First-principles data

Q: What does r2SCAN give for an O atom (bonded to 1 In, 2 Ga and 1 Zn; 2.86 Å from the defect) at an O vacancy holding one H (charge +1; as H on metal; the missing O was bonded to 2 Ga and 1 Zn; nearest metals Ga at 1.8 Å, Ga at 1.8 Å, Zn at 2.6 Å, Zn at 3.2 Å and Ga at 3.4 Å) in a-InGaZnO (In:Ga:Zn = 1:3:6) (remark: such values missed their lab check; a learned potential made the glass; the sign means little, as η is near 1)?
A: The ¹⁷O quadrupolar coupling constant C_Q is -4.32 MHz and the η (EFG) is 0.90.

Task: estimate the HSE06 on r2SCAN geometries result for an O atom (bonded to 3 In and 1 Zn; 2.59 Å from the defect) at an O vacancy holding two H (charge 0; as two H on metals; the missing O was bonded to 1 In and 2 Zn; nearest metals Zn at 2.0 Å, In at 2.0 Å, Zn at 2.3 Å, In at 3.2 Å and Ga at 3.5 Å) in amorphous In-Ga-Zn oxide (In:Ga:Zn = 3:1:2) (remark: such values missed their lab check; a learned potential made the glass).
Answer: ¹⁷O quadrupolar coupling constant C_Q 2.22 MHz

Q: What does LAK on r2SCAN geometries give for an O atom (bonded to 3 In and 1 Zn at 2.07 to 2.29 Å) in amorphous In-Ga-Zn oxide (In:Ga:Zn = 5:1:3) (defect-free, quenched sample 6) (remark: such values missed their lab check; a learned potential made the glass)?
A: The ¹⁷O quadrupolar coupling constant C_Q is 3.55 MHz.

Task: estimate the HSE06 on r2SCAN geometries result for an O atom (bonded to 1 In and 3 Zn; to 1 In and 2 Zn without the defect; 2.71 Å from the defect) at interstitial H (charge -1; as a hydroxyl; nearest metals Zn at 2.3 Å, Zn at 2.4 Å, Zn at 2.5 Å, In at 2.5 Å and Zn at 2.8 Å) in a-InGaZnO (In:Ga:Zn = 5:1:6) (remark: such values missed their lab check; a learned potential made the glass; it may ionize in a larger cell; metals trap two of the electrons, and in HSE06 such forms are almost never as stable as charge +1).
Answer: ¹⁷O quadrupolar coupling constant C_Q -2.59 MHz

Task: estimate the LAK on r2SCAN geometries result for an O atom (bonded to 4 Zn; 3.28 Å from the defect) at an O vacancy (charge 0; the missing O was bonded to 2 Ga and 1 Zn; nearest metals Ga at 1.5 Å, Ga at 1.5 Å, Zn at 2.1 Å, Zn at 3.0 Å and Zn at 3.4 Å) in amorphous ternary oxide containing gallium and zinc in a mole ratio of 1 to 5 (remark: such values missed their lab check; a learned potential made the glass).
Answer: ¹⁷O quadrupolar coupling constant C_Q 2.06 MHz

Task: estimate the LAK on r2SCAN geometries result for an O atom (bonded to 2 In and 2 Ga at 1.83 to 2.39 Å) in amorphous InGaZnO4 (cooled at 3 K/ps) (defect-free, quenched sample 6) (remark: such values missed their lab check; a learned potential made the glass).
Answer: ¹⁷O quadrupolar coupling constant C_Q -3.14 MHz

Task: estimate the LAK on r2SCAN geometries result for an O atom (bonded to 3 In and 1 Ga at 1.97 to 2.22 Å) in a-InGaZnO (In:Ga:Zn = 3:2:1) (sample 4, generated by quenching, no defect introduced) (remark: such values missed their lab check; a learned potential made the glass).
Answer: ¹⁷O quadrupolar coupling constant C_Q 2.28 MHz

Q: What does HSE06 on r2SCAN geometries give for an O atom (bonded to 2 In and 1 Ga; 2.79 Å from the defect) at interstitial H (charge -1; as H on metal; nearest metals In at 1.7 Å, Ga at 2.7 Å, In at 2.8 Å, Ga at 2.8 Å and Ga at 3.4 Å) in amorphous ternary oxide containing indium and gallium in a mole ratio of 1 to 1 (remark: such values missed their lab check; a learned potential made the glass; usually not the lowest form at this charge)?
A: The ¹⁷O quadrupolar coupling constant C_Q is 5.23 MHz.

Q: What does r2SCAN give for an O atom (neighbours Ga at 1.85 Å (which has 4 O), Ga at 1.86 Å (4 O), Zn at 2.10 Å (3 O); 3.36 Å from the defect) at an O vacancy (charge 0; the missing O was bonded to 2 Ga and 1 Zn; nearest metals Ga at 1.6 Å, Zn at 1.7 Å, Ga at 2.8 Å, Zn at 3.0 Å and Ga at 3.2 Å) in amorphous ternary oxide containing gallium and zinc in a mole ratio of 1 to 1 (remark: such values missed their lab check; a learned potential made the glass)?
A: The ¹⁷O quadrupolar coupling constant C_Q is 5.73 MHz and the η (EFG) is 0.25.

Task: estimate the r2SCAN with semicore states result for an O atom (bonded to 1 Ga and 2 Zn at 1.83 to 1.93 Å) in a-InGaZnO (In:Ga:Zn = 2:3:1) (sample 4, generated by quenching, no defect introduced) (remark: such values missed their lab check; a learned potential made the glass).
Answer: ¹⁷O quadrupolar coupling constant C_Q 5.34 MHz

Task: estimate the LAK on r2SCAN geometries result for an O atom (bonded to 4 Ga at 1.92 to 2.23 Å) in amorphous ternary oxide containing indium and gallium in a mole ratio of 1 to 5 (sample 5, generated by quenching, no defect introduced) (remark: such values missed their lab check; a learned potential made the glass).
Answer: ¹⁷O quadrupolar coupling constant C_Q -2.38 MHz

Task: estimate the r2SCAN result for an O atom (bonded to 2 In and 2 Zn; 3.39 Å from the defect) at an O vacancy (charge 0; the missing O was bonded to 2 In and 2 Zn; nearest metals In at 1.5 Å, In at 2.0 Å, Zn at 2.5 Å, Zn at 2.9 Å and Zn at 3.0 Å) in amorphous ternary oxide containing indium and zinc in a mole ratio of 1 to 3 (remark: such values missed their lab check; a learned potential made the glass; includes a lasting rearrangement of the glass).
Answer: ¹⁷O quadrupolar coupling constant C_Q 4.38 MHz and η (EFG) 0.27

Q: What does LAK on r2SCAN geometries give for an O atom (bonded to 4 Zn; 2.79 Å from the defect) at interstitial H (charge -1; as H on metal; nearest metals Zn at 1.7 Å, Zn at 1.8 Å, Zn at 2.2 Å, Zn at 2.7 Å and Zn at 2.7 Å) in amorphous In-Zn oxide (In:Zn = 1:5) (remark: such values missed their lab check; a learned potential made the glass; usually not the lowest form at this charge)?
A: The ¹⁷O quadrupolar coupling constant C_Q is 1.37 MHz.

Q: What does HSE06 on r2SCAN geometries give for an O atom (bonded to 4 In; 3.08 Å from the defect) at an O vacancy holding two H (charge +2; as one H on metal and a hydroxyl; the missing O was bonded to 2 In and 1 Zn; nearest metals Zn at 1.9 Å, In at 2.3 Å, In at 2.5 Å, Zn at 2.7 Å and In at 3.4 Å) in amorphous ternary oxide containing indium and zinc in a mole ratio of 5 to 1 (remark: such values missed their lab check; a learned potential made the glass)?
A: The ¹⁷O quadrupolar coupling constant C_Q is 2.54 MHz.

Task: estimate the LAK on r2SCAN geometries result for an O atom (bonded to 2 In and 2 Zn; 3.27 Å from the defect) at an O vacancy (charge 0; the missing O was bonded to 4 Zn; nearest metals Zn at 1.6 Å, Zn at 1.7 Å, Zn at 1.8 Å, Zn at 2.4 Å and Zn at 3.4 Å) in amorphous ternary oxide containing indium and zinc in a mole ratio of 1 to 2 (remark: such values missed their lab check; a learned potential made the glass).
Answer: ¹⁷O quadrupolar coupling constant C_Q 1.72 MHz

Task: estimate the LAK on r2SCAN geometries result for an O atom (bonded to 4 Zn; 3.72 Å from the defect) at interstitial H (charge -1; as a hydroxyl; nearest metals Zn at 2.4 Å, Zn at 2.4 Å, Ga at 2.5 Å, Zn at 2.9 Å and Zn at 3.1 Å) in amorphous ternary oxide containing gallium and zinc in a mole ratio of 1 to 2 (remark: such values missed their lab check; a learned potential made the glass; metals trap two of the electrons, and in HSE06 such forms are almost never as stable as charge +1; includes a lasting rearrangement of the glass; the sign means little, as η is near 1).
Answer: ¹⁷O quadrupolar coupling constant C_Q -1.10 MHz

Task: estimate the LAK on r2SCAN geometries result for an O atom (bonded to 3 Ga; 2.92 Å from the defect) at an O vacancy (charge 0; the missing O was bonded to 3 Ga; nearest metals Ga at 1.4 Å, Ga at 1.5 Å, Ga at 2.3 Å, Ga at 3.3 Å and Ga at 3.3 Å) in am-Ga₂O₃ (remark: such values missed their lab check; a learned potential made the glass).
Answer: ¹⁷O quadrupolar coupling constant C_Q 5.13 MHz

Q: What does r2SCAN give for an O atom (bonded to 3 Ga; 2.74 Å from the defect) at an O vacancy holding two H (charge 0; as two H on metals; the missing O was bonded to 3 Ga; nearest metals Ga at 1.8 Å, Ga at 2.1 Å, Ga at 2.2 Å, Ga at 3.1 Å and Zn at 3.4 Å) in amorphous ternary oxide containing gallium and zinc in a mole ratio of 5 to 1 (remark: such values missed their lab check; a learned potential made the glass)?
A: The ¹⁷O quadrupolar coupling constant C_Q is 5.09 MHz and the η (EFG) is 0.25.

Q: What does LAK on r2SCAN geometries give for an O atom (bonded to 2 In, 1 Ga and 1 Zn; 3.64 Å from the defect) at interstitial H (charge +1; as a hydroxyl; nearest metals Zn at 2.6 Å, Ga at 2.8 Å, In at 2.8 Å, In at 2.8 Å and Ga at 2.9 Å) in a-InGaZnO (In:Ga:Zn = 2:1:3) (remark: such values missed their lab check; a learned potential made the glass; includes a lasting rearrangement of the glass)?
A: The ¹⁷O quadrupolar coupling constant C_Q is 3.93 MHz.

Q: What does LAK on r2SCAN geometries give for an O atom (bonded to 3 In; 3.07 Å from the defect) at an O vacancy with one H 2.6 Å away (charge -1; as H on metal; the missing O was bonded to 4 In; the metals nearest to the vacant site are In at 1.8 Å, In at 2.1 Å, In at 2.3 Å, In at 3.0 Å and In at 3.9 Å) in am-In₂O₃ (remark: such values missed their lab check; a learned potential made the glass; it may ionize in a larger cell; metals trap two of the electrons, and in HSE06 such forms are almost never as stable as charge +1)?
A: The ¹⁷O quadrupolar coupling constant C_Q is 4.73 MHz.

Task: estimate the LAK on r2SCAN geometries result for an O atom (bonded to 3 In and 1 Zn; 3.99 Å from the defect) at two interstitial H from a split H2 (charge 0; as one H on metal and a hydroxyl; the metals nearest to either H are Zn at 1.6 Å, Zn at 2.4 Å, In at 2.5 Å, Zn at 2.6 Å and In at 2.7 Å) in amorphous ternary oxide containing indium and zinc in a mole ratio of 2 to 1 (remark: such values missed their lab check; a learned potential made the glass).
Answer: ¹⁷O quadrupolar coupling constant C_Q 1.71 MHz

Task: estimate the r2SCAN result for an O atom (neighbours Ga at 1.81 Å (which has 4 O), Ga at 1.91 Å (5 O), In at 2.18 Å (7 O); 3.74 Å from the defect) at an O vacancy holding one H (charge -1; as H on metal; the missing O was bonded to 1 In and 2 Ga; nearest metals In at 1.7 Å, Ga at 1.9 Å, Ga at 2.4 Å, In at 3.2 Å and Ga at 3.4 Å) in amorphous ternary oxide containing indium and gallium in a mole ratio of 2 to 1 (remark: such values missed their lab check; a learned potential made the glass; it may ionize in a larger cell; metals trap two of the electrons, and in HSE06 such forms are almost never as stable as charge +1).
Answer: ¹⁷O quadrupolar coupling constant C_Q 5.33 MHz and η (EFG) 0.80

Task: estimate the LAK on r2SCAN geometries result for an O atom (bonded to 2 In and 1 Ga; 1.59 Å from the defect) at interstitial H (charge +1; as a hydroxyl; nearest metals In at 2.5 Å, In at 2.5 Å, In at 2.7 Å, Ga at 2.7 Å and Ga at 2.7 Å) in amorphous In-Ga oxide (In:Ga = 1:2) (remark: such values missed their lab check; a learned potential made the glass).
Answer: ¹⁷O quadrupolar coupling constant C_Q 3.72 MHz

Q: What does r2SCAN with semicore states give for an O atom (bonded to 2 Ga and 1 Zn at 1.83 to 1.92 Å) in amorphous ternary oxide containing gallium and zinc in a mole ratio of 2 to 1 (sample 4, generated by quenching, no defect introduced) (remark: such values missed their lab check; a learned potential made the glass)?
A: The ¹⁷O quadrupolar coupling constant C_Q is 3.08 MHz.

Q: What does HSE06 on r2SCAN geometries give for an O atom (bonded to 4 In; 2.70 Å from the defect) at interstitial H (charge +1; as a hydroxyl; nearest metals In at 2.4 Å, Zn at 2.6 Å, In at 2.6 Å, In at 2.9 Å and Ga at 3.0 Å) in a-InGaZnO (In:Ga:Zn = 3:1:1) (remark: such values missed their lab check; a learned potential made the glass)?
A: The ¹⁷O quadrupolar coupling constant C_Q is -2.12 MHz.

Q: What does r2SCAN give for an O atom (bonded to 2 In and 1 Zn; 2.88 Å from the defect) at an O vacancy holding one H (charge +1; as H on metal; the missing O was bonded to 3 In and 1 Zn; nearest metals In at 2.2 Å, In at 2.3 Å, Zn at 2.7 Å, In at 2.7 Å and Zn at 3.6 Å) in amorphous In-Ga-Zn oxide (In:Ga:Zn = 10:1:1) (remark: such values missed their lab check; a learned potential made the glass)?
A: The ¹⁷O quadrupolar coupling constant C_Q is -5.87 MHz and the η (EFG) is 0.68.

Task: estimate the r2SCAN result for an O atom (bonded to 2 Ga and 1 Zn; 2.76 Å from the defect) at interstitial H (charge -1; as a hydroxyl; nearest metals Ga at 2.5 Å, Zn at 2.5 Å, Ga at 2.5 Å, Ga at 2.5 Å and Ga at 2.7 Å) in amorphous In-Ga-Zn oxide (In:Ga:Zn = 1:4:1) (remark: such values missed their lab check; a learned potential made the glass; metals trap two of the electrons, and in HSE06 such forms are almost never as stable as charge +1; includes a lasting rearrangement of the glass).
Answer: ¹⁷O quadrupolar coupling constant C_Q 4.66 MHz and η (EFG) 0.40

Q: What does LAK on r2SCAN geometries give for an O atom (bonded to 2 In and 1 Ga; 2.62 Å from the defect) at interstitial H (charge -1; as a hydroxyl; nearest metals In at 2.5 Å, In at 2.5 Å, Zn at 2.5 Å, In at 2.8 Å and In at 3.0 Å) in a-InGaZnO (In:Ga:Zn = 4:1:1) (remark: such values missed their lab check; a learned potential made the glass; metals trap two of the electrons, and in HSE06 such forms are almost never as stable as charge +1; includes a lasting rearrangement of the glass)?
A: The ¹⁷O quadrupolar coupling constant C_Q is 4.26 MHz.

Q: What does HSE06 on r2SCAN geometries give for an O atom (bonded to 2 Ga and 1 Zn; 3.86 Å from the defect) at an O vacancy with one H 2.5 Å away (charge -1; as H on metal; the missing O was bonded to 2 In, 1 Ga and 1 Zn; the metals nearest to the vacant site are In at 1.8 Å, In at 1.9 Å, Ga at 2.3 Å, Zn at 2.5 Å and Zn at 3.7 Å) in a-InGaZnO (In:Ga:Zn = 1:3:2) (remark: such values missed their lab check; a learned potential made the glass; metals trap two of the electrons, and in HSE06 such forms are almost never as stable as charge +1)?
A: The ¹⁷O quadrupolar coupling constant C_Q is -2.90 MHz.